DFT results

ωB97X-D3(BJ) (ωB97X-V for some structures) gives the gas-phase reaction RuO4 + HOSiH2OSiH2OH → RuO3(OSiH2OSiH2OH)(OH) (second reactant: a molecular model of a pair of neighbouring silanols; surface modeled: silica) (remark: the new group bends back onto the metal, which a surface may not allow; a species has a lower, rearranged form) a ΔrS(298 K, 1 bar) of -180.3 J/(mol K) and a ΣZPE(products) − ΣZPE(reactants) of 7.4 kJ mol⁻¹.
ωB97X-D3(BJ) predicts that the gas-phase reaction HfI4 + Si(OSiH3)3 → HfI3 + SiI(OSiH3)3 (second reactant: a molecular model of an E′ centre, which is a threefold Si with an unpaired electron; surface modeled: silica) has a ΔrS(298 K, 1 bar) of -3.4 J/(mol K) and a ΣZPE(products) − ΣZPE(reactants) of 4.0 kJ mol⁻¹.
ωB97X-D3(BJ) predicts that the ligand-exchange pathway from AlCl₃ + BH₃ to AlHCl₂ + BH₂Cl in the gas phase has a ΔrS(298 K, 1 bar) of 21.5 J/(mol K) and a ΣZPE(products) − ΣZPE(reactants) of 0.2 kJ mol⁻¹.
ωB97X-D3(BJ) predicts that the gas-phase ligand exchange Ti(N(CH3)2)4 + SiH2Cl2 → Ti(N(CH3)2)3Cl + SiH2ClN(CH3)2 has a ΔrS(298 K, 1 bar) of 2.0 J/(mol K) and a ΣZPE(products) − ΣZPE(reactants) of 5.8 kJ mol⁻¹.
ωB97X-D3(BJ) gives AlCl₃ + SiH₄ → Al(SiH₃)Cl₂ + HCl (silylation, gas phase) a ΔrS(298 K, 1 bar) of 27.5 J/(mol K) and a ΣZPE(products) − ΣZPE(reactants) of -3.8 kJ mol⁻¹.
ωB97X-D3(BJ) gives the gas-phase ligand exchange In(CH3)3 + AlH3 → InH(CH3)2 + AlH2(CH3) a ΔrS(298 K, 1 bar) of 13.5 J/(mol K) and a ΣZPE(products) − ΣZPE(reactants) of 0.8 kJ mol⁻¹.
ωB97X-D3(BJ) predicts that the gas-phase oxidative addition of NH₃ to RhCl(PF₃)₂ to form RhH(NH₂)Cl(PF₃)₂ has a ΔrS(298 K, 1 bar) of -152.4 J/(mol K) and a ΣZPE(products) − ΣZPE(reactants) of 1.5 kJ mol⁻¹.
ωB97X-D3(BJ) gives the gas-phase ligand exchange Ru(CH3)Cp(CO)2 + Si2H6 → RuHCp(CO)2 + CH3SiH2SiH3 a ΔrS(298 K, 1 bar) of 19.8 J/(mol K) and a ΣZPE(products) − ΣZPE(reactants) of 1.1 kJ mol⁻¹.
ωB97X-D3(BJ) gives the gas-phase protolysis NiCp2 + HCOOH → Ni(HCOO)Cp + CpH a ΔrS(298 K, 1 bar) of 34.2 J/(mol K) and a ΣZPE(products) − ΣZPE(reactants) of -2.6 kJ mol⁻¹.
ωB97X-D3(BJ) predicts that the ligand-exchange pathway from Nb(CH₃)₃Cl₂ + SiH₂Cl₂ to Nb(CH₃)₂Cl₃ + SiH₂ClCH₃ in the gas phase has a ΔrS(298 K, 1 bar) of 2.1 J/(mol K) and a ΣZPE(products) − ΣZPE(reactants) of 4.7 kJ mol⁻¹.
ωB97X-D3(BJ) predicts that the gas-phase reaction Hf(CH3)2Cp2 + B(OH)(OSiH3)2 → Hf(OB(OSiH3)2)(CH3)2Cp + CpH (second reactant: a molecular model of boron's hydroxyl; surface modeled: silica) has a ΔrS(298 K, 1 bar) of 21.7 J/(mol K) and a ΣZPE(products) − ΣZPE(reactants) of -10.0 kJ mol⁻¹.
ωB97X-D3(BJ) predicts that the vapor-phase exchange reaction of RhCl(CO)₂ with SiH₃N(CH₃)₂ yielding Rh(N(CH₃)₂)(CO)₂ and SiH₃Cl has a ΔrS(298 K, 1 bar) of -20.7 J/(mol K) and a ΣZPE(products) − ΣZPE(reactants) of -1.3 kJ mol⁻¹.
ωB97X-D3(BJ) predicts that MoO₂Br₂ + SiH₂Cl₂ → MoO₂(SiHCl₂)Br + HBr (silylation, gas phase) (remark: a species has a lower, rearranged form) has a ΔrS(298 K, 1 bar) of -9.0 J/(mol K) and a ΣZPE(products) − ΣZPE(reactants) of -7.3 kJ mol⁻¹.
ωB97X-D3(BJ) predicts that the ligand-exchange pathway from TiF₄ + BCl₃ to TiClF₃ + BCl₂F in the gas phase has a ΔrS(298 K, 1 bar) of 20.4 J/(mol K) and a ΣZPE(products) − ΣZPE(reactants) of 1.7 kJ mol⁻¹.
ωB97X-D3(BJ) predicts that the gas-phase reaction HfCpCl3 + Si(OH)2(OSiH3)2 → Hf(OSi(OH)(OSiH3)2)Cl3 + CpH (second reactant: a molecular model of a geminal silanol; surface modeled: silica) (remark: the new group bends back onto the metal, which a surface may not allow) has a ΔrS(298 K, 1 bar) of -25.3 J/(mol K) and a ΣZPE(products) − ΣZPE(reactants) of -1.6 kJ mol⁻¹.
ωB97X-D3(BJ) predicts that the protonolysis reaction MoCl₅ + (CH₃)₂NNH₂ → Mo(CH₃N(CH₃)NH)Cl₄ + HCl in the gas phase has a ΔrS(298 K, 1 bar) of -29.2 J/(mol K) and a ΣZPE(products) − ΣZPE(reactants) of -12.0 kJ mol⁻¹.
ωB97X-D3(BJ) gives the gas-phase oxidative addition WCp2 + NH3 → WH(NH2)Cp2 a ΔrS(298 K, 1 bar) of -169.1 J/(mol K) and a ΣZPE(products) − ΣZPE(reactants) of 8.7 kJ mol⁻¹.
ωB97X-D3(BJ) gives the vapor-phase conversion of MoCl₄ and N₂O to MoOCl₄ and N₂ via oxygen transfer a ΔrS(298 K, 1 bar) of -20.8 J/(mol K) and a ΣZPE(products) − ΣZPE(reactants) of -4.6 kJ mol⁻¹.
ωB97X-D3(BJ) predicts that the gas-phase reaction RuCp2 + Si(OH)4 → Ru(OSi(OH)3)Cp + CpH (second reactant: a molecular model of a silanol, in a model with no Si-H; surface modeled: silica) (remark: the new group bends back onto the metal, which a surface may not allow) has a ΔrS(298 K, 1 bar) of 35.0 J/(mol K) and a ΣZPE(products) − ΣZPE(reactants) of -2.7 kJ mol⁻¹.
ωB97X-D3(BJ) predicts that the gas-phase reaction Ru(chd)(CO)2 + Si(CH3)(OSiH3)3 → Ru(Si(OSiH3)3)(CH3)(chd)(CO)2 (second reactant: a molecular model of a methyl; surface modeled: a low-k organosilicate; chd: 1,3-cyclohexadiene) has a ΔrS(298 K, 1 bar) of -208.7 J/(mol K) and a ΣZPE(products) − ΣZPE(reactants) of 7.9 kJ mol⁻¹.
ωB97X-D3(BJ) gives WOF₄ + HI → W(OH)F₄I (addition, gas phase) a ΔrS(298 K, 1 bar) of -126.8 J/(mol K) and a ΣZPE(products) − ΣZPE(reactants) of 12.7 kJ mol⁻¹.
ωB97X-D3(BJ) gives the gas-phase reaction of Ir(acac)(CO)₂ with SiH₂Cl₂ to give IrCl(CO)₂ and SiH₂ClOC(CH₃)(CHC(CH₃)(O)) by ligand exchange (acac: acetylacetonate) a ΔrS(298 K, 1 bar) of 37.6 J/(mol K) and a ΣZPE(products) − ΣZPE(reactants) of -0.7 kJ mol⁻¹.
ωB97X-D3(BJ) predicts that the ligand-exchange pathway from ZrCl₄ + BH₃ to ZrHCl₃ + BH₂Cl in the gas phase has a ΔrS(298 K, 1 bar) of 28.0 J/(mol K) and a ΣZPE(products) − ΣZPE(reactants) of -0.6 kJ mol⁻¹.
ωB97X-D3(BJ) gives the gas-phase reaction HfCp2Cl2 + HOSiH2OSiH2OH → Hf(OSiH2OSiH2OH)Cp2Cl + HCl (second reactant: a molecular model of a pair of neighbouring silanols; surface modeled: silica) a ΔrS(298 K, 1 bar) of -51.5 J/(mol K) and a ΣZPE(products) − ΣZPE(reactants) of -9.1 kJ mol⁻¹.
ωB97X-D3(BJ) predicts that the gas-phase abstraction Pt(CH3)3Cp + OH → Pt(CH2)(CH3)2Cp + H2O has a ΔrS(298 K, 1 bar) of 6.6 J/(mol K) and a ΣZPE(products) − ΣZPE(reactants) of -3.4 kJ mol⁻¹.
ωB97X-D3(BJ) gives the insertion WOCl₄(g) + SiF₂(g) → WO(SiClF₂)Cl₃(g) a ΔrS(298 K, 1 bar) of -164.5 J/(mol K) and a ΣZPE(products) − ΣZPE(reactants) of 7.8 kJ mol⁻¹.
ωB97X-D3(BJ) predicts that the gas-phase addition MoO2(acac)2 + NH3 → MoO(acac)2(NH2)(OH) (acac: acetylacetonate) has a ΔrS(298 K, 1 bar) of -156.6 J/(mol K) and a ΣZPE(products) − ΣZPE(reactants) of 7.0 kJ mol⁻¹.
ωB97X-D3(BJ) gives the gas-phase reaction Si(OCH3)3(CH2CH2CH3) + SiH(OSiH3)3 → Si(OCH3)2(CH2CH2CH3)(Si(OSiH3)3) + CH3OH (second reactant: a molecular model of a hydride; surface modeled: silica) a ΔrS(298 K, 1 bar) of -12.1 J/(mol K) and a ΣZPE(products) − ΣZPE(reactants) of 1.6 kJ mol⁻¹.
ωB97X-D3(BJ) gives the ligand-exchange pathway from TiI₄ + Al(C₂H₅)₃ to Ti(C₂H₅)I₃ + Al(C₂H₅)₂I in the gas phase a ΔrS(298 K, 1 bar) of 27.9 J/(mol K) and a ΣZPE(products) − ΣZPE(reactants) of -0.3 kJ mol⁻¹.
ωB97X-D3(BJ) predicts that the formation of Ta(CH₃)₃Cl and SiH₃Cl from Ta(CH₃)₃Cl₂ and SiH₃ via gas-phase abstraction has a ΔrS(298 K, 1 bar) of 30.9 J/(mol K) and a ΣZPE(products) − ΣZPE(reactants) of 2.1 kJ mol⁻¹.
ωB97X-D3(BJ) gives the gas-phase reaction SiCl3(CH2CH2CH3) + SiH3NHSiH3 → SiCl2(N(SiH3)2)(CH2CH2CH3) + HCl (second reactant: a molecular model of an imide bridge; surface modeled: silicon nitride) a ΔrS(298 K, 1 bar) of -51.6 J/(mol K) and a ΣZPE(products) − ΣZPE(reactants) of -6.4 kJ mol⁻¹.
ωB97X-D3(BJ) predicts that the gas-phase reaction Si(OCH3)3(CH2CH2CH3) + Si(O)(OSiH3)3 → Si(OCH2)(OCH3)2(CH2CH2CH3) + Si(OH)(OSiH3)3 (second reactant: a molecular model of a non-bridging oxygen, which is an Si-O radical; surface modeled: silica) has a ΔrS(298 K, 1 bar) of -5.2 J/(mol K) and a ΣZPE(products) − ΣZPE(reactants) of -6.4 kJ mol⁻¹.